Calculated properties

Q: What does DFT-PBEsol give for ordered AlP0.4As0.6(100) surface (I-4m2, #119) (5.9 Å film)?
A: The computed smallest direct gap is 0.476 eV.

Q: What does AM05 give for Ta3Nb3C2N4 (Cm)?
A: The mean density of states in a window of roughly ±0.4 eV centred on EF is 0.335 states/eV per atom.

Task: estimate the DFT (LDA) result for B27 titanium monosilicide(100) surface (6.4 Å film).
Answer: average nearest-neighbor distance 2.413 Å, slab thickness between the outermost nuclei 4.768 Å and shortest nearest-neighbor distance 2.352 Å

Q: What does PET-OMat-S (machine-learned potential) give for TlRbCl3 (Fm-3m, #225)?
A: The heat of formation is -1.44 eV/atom.

Task: estimate the HSE06@PBE result for ordered CdSe0.5Te0.5(11-20) surface (R3m, #160) (4.5 Å film).
Answer: E_vac − E_VBM 6.01 eV

Q: What does DFT-PBE give for Al5Cu4Ni(010) surface (Cm, #8) (6.1 Å film) (remark: doubtful)?
A: The mean density of states in a window of roughly ±0.2 eV centred on EF is 0.492 states/eV per atom.

Task: estimate the DFT-PBEsol result for neutral antisite Al on the Cu sublattice in Al3CuNiPt (P4mm, #99) (24-atom cell).
Answer: mean density of states in a window of roughly ±0.4 eV centred on EF 0.307 states/eV per atom

Q: What does rSCAN give for tetragonal strontium disilicide?
A: The mean density of states in a window of roughly ±0.4 eV centred on EF is 0.285 states/eV per atom.